Crystal; Space group; System; Theory; Work function Φ [eV]
LiYCu2P2; P-3m1; (10-10) surface, 10.2 Å film; BEEF-vdW; 4.73
MgHf4Zr5(101) surface; P4/mmm; 9.3 Å film; PBEsol; 3.50
NbSn3S8; P2/m; sheet, 1 layer; mTASK; 5.53
TiSe2; -; sulfur substituting for selenium (S_Se) in a sheet, 1 in 24; BEEF-vdW; 5.58
VNi2Te3; P21/m; 2D sheet, 1 layer; SOGGA; 4.57
Co2PtPd(100) surface; P4/nmm; 4.0 Å film; PBEsol; 4.72
Zr4NiBi2(101) surface; I4/mcm; 11.5 Å film; r²SCAN+rVV10; 3.53
Ag7Cu3; Amm2; (010) surface, 6.0 Å film; PBEsol; 4.48